Simulation summary

* otherwise H-covered Si(110), band of the Si-Si stretch of SiH3 bonded to Si (mixed with the motion of the slab's own bonds; one mode per cell) at the reacting site after the step Si2H6(g) → SiH3* + SiH3* (at two bonded surface atoms (bare Si and bare Ge)), 1.3 nm² cell: r2SCAN+rVV10 (remark: the product may have lower forms; less sure, as it couples to atoms that were held) relative contribution of the named vibration to the band 77 %
* amorphous indium zinc oxide with an atomic In:Zn ratio of 2:1, O atom (bonded to 3 In and 1 Zn; 3.29 Å from the defect) at an O vacancy holding one H (charge +1; as H on metal; the missing O was bonded to 4 In and 1 Zn; nearest metals Zn at 2.1 Å, In at 2.3 Å, In at 2.3 Å, In at 2.5 Å and In at 2.7 Å): r2SCAN (remark: such values missed their lab check; a learned potential made the glass) C_Q (e²qQ/h) of ¹⁷O 4.87 MHz, electric field gradient asymmetry parameter 0.46
* hydroxylated bixbyite Y₂O₃(111) surface with 3.1 bridging OH groups per nm², N atom (in C6H18N3Ti; bonded to 2 C and Ti, and to Y of the surface; one of 2 alike) of the adsorbed product of the step O-H* + Ti(NMe2)4 → O-Ti(NMe2)3* + HNMe2, areal coverage of 0.52 per square nanometer: r2SCAN+rVV10 (remark: the product may have lower forms) r(N-C) 1.47 Å, r(N-Ti) 1.99 Å, nitrogen–yttrium bond distance to the surface 2.68 Å, z coordinate relative to the highest non-hydrogen atom of the slab without adsorbate 1.3 Å
* In₂O₃ (amorphous), In atom (with a share of the trapped electrons; neighbours O at 2.08, 2.09, 2.15 and 2.47 Å; nearest metal In at 2.82 Å; 4.18 Å from the defect) at interstitial H (charge -1; as a hydroxyl; nearest metals In at 2.5 Å, In at 2.6 Å, In at 2.8 Å, In at 2.9 Å and In at 3.3 Å): LAK on r2SCAN geometries (remark: such values missed their lab check, which had only other elements; a learned potential made the glass; it may ionize in a larger cell; metals trap two of the electrons, and in HSE06 such forms are almost never as stable as charge +1; the sign means little, as η is near 1) quadrupole coupling constant C_Q of ¹¹⁵In 184 MHz, electric field gradient asymmetry parameter 0.90
* amorphous gallium zinc oxide with an atomic Ga:Zn ratio of 2:1, Ga atom (bonded to 4 O; 3.28 Å from the defect) at an O vacancy (charge +2; the missing O was bonded to 2 Ga and 1 Zn; nearest metals Zn at 1.8 Å, Ga at 2.1 Å, Ga at 2.6 Å, Zn at 3.0 Å and Ga at 3.3 Å): HSE06 on r2SCAN geometries (remark: such values missed their lab check; a learned potential made the glass) ⁷¹Ga C_Q -13.3 MHz
* gaseous Hf(NH2)3(NMe2), name: triamido(dimethylamido)hafnium: G0W0@ωB97X-D3(BJ)//ωB97X-D3(BJ) (remark: not checked against measurements) binding energy of occupied level 1 counted down from the HOMO, degenerate levels counted once 8.3 eV, binding energy of occupied level 2 counted down from the HOMO, degenerate levels counted once 9.1 eV, binding energy of occupied level 3 counted down from the HOMO, degenerate levels counted once 9.6 eV, binding energy of occupied level 4 counted down from the HOMO, degenerate levels counted once 11.1 eV, binding energy of occupied level 5 counted down from the HOMO, degenerate levels counted once 12.3 eV, binding energy of occupied level 6 counted down from the HOMO, degenerate levels counted once 12.9 eV
* m-ZrO₂, substitutional tantalum impurity at the zirconium site next to a substitutional yttrium impurity at the zirconium site, charge -1, spin 1/2, about C1 symmetry, nucleus: Zr with 7 O at 2.05 to 2.28 Å, 3.43 Å from the atom with the most spin: HSE06 site spin magnetisation (Voronoi-cell integration) 0.012 electrons, s-projected spin magnetization within the atom's PAW sphere 0.003 electrons, Nd↑ − Nd↓ in the atom's PAW sphere 0.009 electrons
* a free-standing (-111) film of 6 cation layers cut from monoclinic (P21/c) ZrO2, with 2 H2O taken up on each face, doped with 2 Al for Zr and 1 O vacancy per 44 Å² cell, dopants in the second cation layer: r2SCAN+rVV10 (remark: not checked against measurements; sensitive to the arrangement of H; the k-mesh can miss a band edge) ionization energy (IE) on the side nearer the dopant atoms 6.15 eV, VBM depth below the far-side vacuum level 6.47 eV, electron affinity (EA) at the face closest to the dopants 1.99 eV, χ (surface far from the dopants) 2.32 eV, computed band gap (counting any surface states) 4.15 eV
* alpha-GaN, substitutional manganese impurity at the gallium site next to the fluorine interstitial, charge 0, spin 3/2, about Cs symmetry, nucleus: Ga with 4 N at 1.93 to 1.96 Å, 3.19 Å from the atom with the most spin, mean of 2 alike: HSE06 (remark: the isotropic part lacks core polarization) isotropic hyperfine parameter a(⁶⁹Ga) 21.3 MHz, b(⁶⁹Ga) (axial hf term, A∥ = a + 2b) 0.56 MHz
* gaseous V(NH2)4, name: tetraamidovanadium: binary-encounter-Bethe (BEB) theory on Hartree-Fock orbitals with an ωB97M-V threshold (remark: not checked against measurements; its ionization threshold is unsure) Maxwell-averaged electron ionisation rate coefficient ⟨σv⟩ at Te = 2 eV 4e-16 m³/s, Maxwell-averaged electron ionisation rate coefficient ⟨σv⟩ at Te = 3 eV 3e-15 m³/s, Maxwell-averaged electron ionisation rate coefficient ⟨σv⟩ at Te = 5 eV 1.8e-14 m³/s
* hexagonal La₂O₃, substitutional cobalt impurity at the lanthanum site, charge +2, spin 3, about Cs symmetry, nucleus: O with 5 La at 2.67 to 2.81 Å and 4 O at 2.96 to 2.98 Å, 3.35 Å from the atom with the most spin: DD-PBE0 on HSE06 geometries (remark: a lower, rearranged state exists) ¹⁷O isotropic hyperfine coupling constant -6.32 MHz, ¹⁷O anisotropic hfi parameter (A∥ − a)/2 -21.2 MHz, eQV_zz/h at the ¹⁷O nucleus -15.8 MHz, site spin magnetisation (Voronoi-cell integration) 0.885 electrons
* Al(CH₃)ClI* → Al(CH₃)Cl* + I* on Al/Cu-terminated θ-CuAl₂(101): r2SCAN+rVV10//rev-vdW-DF2 (remark: this method puts whole depositions too far uphill) ΔEr (each adsorbed species calculated separately) -0.13 eV